DFT results

diamond cubic Si (space group Fd-3m), Au on Si's site next to Bi on Si's site, net spin 0 μB at charge 0 and 1 μB at charge -1 by HSE06 hybrid DFT (remark: the spin is unsure) → mass-weighted displacement ΔQ between the charge states (0/-1) 2.36 amu^½ Å, largest displacement of an atom between the charge states (0/-1) 0.10 Å
alpha-Al2O3 (space group R-3c), F on O's site next to a vacancy of O, net spin 0 μB at charge +3 and 1 μB at charge +2, in a metastable form at charge +3 by DD-r2SCAN (remark: the pair isn't bound at some charges) → mass-weighted displacement ΔQ between the charge states (+3/+2) 1.88 amu^½ Å, largest displacement of an atom between the charge states (+3/+2) 0.20 Å
zinc blende gallium arsenide (space group F-43m), O dopant on an As site, N↑ − N↓ equivalent to 1 μB at q = 0 and 0 μB at q = -1 by r2SCAN meta-GGA (remark: one charge is never the lowest (negative U)) → mass-weighted displacement ΔQ between the charge states (0/-1) 10.64 amu^½ Å, largest displacement of an atom between the charge states (0/-1) 1.01 Å
HfZrO4 (space group Pc), Ta on Hf's site, net spin 2 μB at charge -1 and 1 μB at charge -2 by HSE06 hybrid DFT (remark: one charge is never the lowest (negative U)) → mass-weighted displacement ΔQ between the charge states (-1/-2) 8.43 amu^½ Å, largest displacement of an atom between the charge states (-1/-2) 0.53 Å
near-interface S_C in SiO2/4H-SiC (polar faces), 1.2 Å deep in 4H-SiC from interface 1, SiO2 on the (0001) Si face, 4-fold Si-coordinated site by HSE06 hybrid DFT (remark: one site in one model; this method missed its lab check; includes rebonding) → mass-weighted displacement ΔQ between the charge states (+2/0) 4.8 amu^½ Å
wurtzite gallium nitride (space group P63mc), F at an interstitial site adjacent to a Sc dopant on a Ga site, N↑ − N↓ equivalent to 0 μB at q = +1 and 1 μB at q = 0 by DD-r2SCAN (remark: the same atoms are lower as another defect; one charge is never the lowest (negative U)) → mass-weighted displacement ΔQ between the charge states (+1/0) 6.10 amu^½ Å, largest displacement of an atom between the charge states (+1/0) 1.22 Å
4H-silicon carbide, F at an interstitial site adjacent to a Si-site vacancy, quasi-cubic Si site, spin moment 2 μB in charge state -1 and 1 μB in charge state -2 by HSE06 hybrid DFT (remark: the spin is unsure) → mass-weighted displacement ΔQ between the charge states (-1/-2) 1.14 amu^½ Å, largest displacement of an atom between the charge states (-1/-2) 0.19 Å
Al_Ga near the a-Al2O3/a-InGaZnO4 interface, distance to interface 1 = 2.2 Å, in a-InGaZnO4, O coordination number 5 by HSE06 hybrid DFT (remark: one site in one model; includes a wider rearrangement of the stack; involves a charge at which the stack's own anions bond to each other; this method missed its lab check; includes rebonding) → mass-weighted displacement ΔQ between the charge states (+2/0) 15.7 amu^½ Å
interstitial H near the interface of amorphous La2O3 on amorphous HfO2, 3.8 Å into the amorphous HfO2 from interface 1, bonded to 1 O at charge +1, bonded to 2 Hf + 2 La at charge -1 by HSE06 hybrid DFT (remark: one site in one model; its depth differs with its charge; this method missed its lab check; includes rebonding) → mass-weighted displacement ΔQ between the charge states (+1/-1) 14.9 amu^½ Å
wurtzite beryllium oxide, O-site vacancy, total magnetization (μB): 1 for q = -3, 0 for q = -4, metastable minimum for q = -3 by r2SCAN meta-GGA (remark: one charge is never the lowest (negative U); the same atoms are lower as another defect; an unsure charge correction) → mass-weighted displacement ΔQ between the charge states (-3/-4) 2.54 amu^½ Å, largest displacement of an atom between the charge states (-3/-4) 0.71 Å
monoclinic HfO2 (space group P21/c), Nb on Hf's site next to Si on Hf's site, net spin 1 μB at charge 0 and 2 μB at charge -1, in a metastable form at charge 0 by DD-r2SCAN → mass-weighted displacement ΔQ between the charge states (0/-1) 1.49 amu^½ Å, largest displacement of an atom between the charge states (0/-1) 0.11 Å
O vacancy close to the Ge(001)/SiO2 interface, distance to interface 2 = 2.8 Å, in a-SiO2, Si coordination number 2 by HSE06 hybrid DFT (remark: one site in one model; one charge is only metastable; not converged with the cell's size; this method missed its lab check) → mass-weighted displacement ΔQ between the charge states (+2/+1) 4.4 amu^½ Å
Hf_Si in the vicinity of the HfO2/Si(001) interface, 1.3 Å into the Si from interface 2, the lower (001) face of Si against HfO2, at a site bonded to 4 Si by HSE06 hybrid DFT (remark: one site in one model; a metastable level; includes a wider rearrangement of the stack; its depth differs with its charge; includes rebonding) → mass-weighted displacement ΔQ between the charge states (+1/0) 32.5 amu^½ Å
beta-Ga2O3 (space group C2/m), Se on O's site, on the O site with 3 Ga neighbours at a mean 1.91 Å, net spin 0 μB at charge +2 and 1 μB at charge +1 by HSE06 hybrid DFT (remark: one charge is never the lowest (negative U)) → mass-weighted displacement ΔQ between the charge states (+2/+1) 4.22 amu^½ Å, largest displacement of an atom between the charge states (+2/+1) 0.60 Å
an As vacancy near the interface of HfO2 on Ga-terminated GaAs(001), 1.8 Å into the GaAs from interface 1, the upper cation-terminated (001) face of GaAs against HfO2, at a site bonded to 4 Ga by HSE06 hybrid DFT (remark: one site in one model; this method missed its lab check; includes rebonding) → mass-weighted displacement ΔQ between the charge states (+3/+1) 15.3 amu^½ Å
an N vacancy near the interface of Si3N4 on Si(001), 2.3 Å into the amorphous Si3N4 from interface 2, at a site bonded to 3 Si by HSE06 hybrid DFT (remark: one site in one model; includes a wider rearrangement of the stack; the carrier is trapped on other atoms nearby; its rebonding leaves an atom further out short of a bond; this method missed its lab check) → mass-weighted displacement ΔQ between the charge states (+1/0) 2.9 amu^½ Å